Simulation summary

According to r2SCAN meta-GGA, ordered AgZnInSe1.5S1.5 (space group P1, #1) has a mean distance from Se to its 4 nearest neighbours of 2.596 Å.

At the HSE06 hybrid DFT level, Zn5CdSSe5 (space group Cm, #8) shows a mean distance from Se to its 4 nearest neighbours of 2.503 Å.